DFT results

With PBE0@PBE, we obtain for the (010) surface of SiGe2N4 in P21/m (6.0 Å film) an electron affinity χ of 4.1 eV. With HSE06@PBE, we obtain for a sheet of SnO2 in P-3m1 (N = 3 layers) a computed smallest valence-to-conduction band gap at the same k-point of 3.764 eV. When bulk SnO2 (tetragonal, P42/mnm) is measured, the band gap is 3.6 eV. Calculations on the O_i× defect in YLuSi2O7 in C2 (33-atom supercell) with PBE0 yield a computed largest energy gap near the Fermi level of 7.317 eV and a computed E_LUMO − E_HOMO of 7.317 eV. With GGA-PBEsol, we obtain for a (100)-oriented CaZnBiF surface in P4/nmm (8.4 Å thick film) an electron affinity χ of 2.6 eV. Calculations on a (0001)-oriented K3P surface in P63/mmc (15.2 Å thick film) with GGA-PBEsol yield a computed smallest valence-to-conduction band gap at the same k-point of 0.337 eV. Calculations on the (11-20) surface of AlNbN2 in R-3m (7.2 Å film) with LDA yield a computed band gap of 0.0 eV. Calculations on the Ta_Ca defect in CaCu5 in P6/mmm (with 25% tantalum) with r²SCAN yield a cell parameter a of 4.959 Å, a c-axis lattice parameter of 4.029 Å, an average nearest-neighbor distance at the 18-coordinate dopant site of 3.021 Å and a ΔV/V (per-atom volumes) of -3.413 %. With r²SCAN, we obtain for a (110)-oriented YCu surface in Pm-3m (14.5 Å thick film) a computed band gap of 0.0 eV. In experiments on bulk YCu (B2 (CsCl type), Pm-3m), the band gap is 0 eV (a metal, no gap). Calculations on ordered AlP0.2As0.8 in R3m with PBE+D3 yield a hole effective mass (harmonic mean over directions) of 0.256 m_e. Calculations on ordered Si2Sn0.5Ge0.5C in Pm with GGA-PBE (remark: doubtful: the gap is so narrow that the bands may be inverted) yield an electron band mass of 0.32 m_e. With MACE-MPA-0 (machine-learned potential), we obtain for ordered In0.75Ga0.25Sb0.75P0.25 in Pm a longitudinal sound velocity vl (polycrystalline) of 3.696 km s⁻¹, a transverse sound velocity vt of the polycrystalline aggregate of 1.926 km s⁻¹ and a Debye temperature from elastic wave velocities of 202.0 K. With GGA-PBE, we obtain for the H_i× defect in rocksalt PbSe in Fm-3m (supercell of 32 atoms, under selenium-rich conditions) (remark: doubtful) a formation energy of 1.1 eV. Calculations on F substituting for O (next to 2 Ru and 1 W) in RuWO5 in Amm2 (5% F) with GGA-PBEsol yield a cell parameter a of 3.732 Å, a cell length b of 3.921 Å, a c-axis lattice parameter of 12.35 Å, an average nearest-neighbor distance at the 3-coordinate dopant site of 2.140 Å and a ΔV/V (per-atom volumes) of 0.832 %. Calculations on a (001)-oriented scheelite-type LuVO4 surface (5.5 Å thick film) with GGA-PBEsol yield an ionization potential of 7.4 eV. Calculations on a neutral Zn vacancy (site 1 of 2) in CdMgZn2S4 in P3m1 (32-atom cell, from the pure elements) with LDA (remark: doubtful: it includes the strain energy of another functional's geometry) yield a formation energy of 4.2 eV. Calculations on VGe3 in Pm-3n with GGA-PBEsol yield a density of states within about 0.4 eV of the Fermi energy of 0.643 states/eV per atom, a spin polarisation near the Fermi level of -19.86 % and a largest local spin magnetic moment μ_spin of 1.305 μ_B.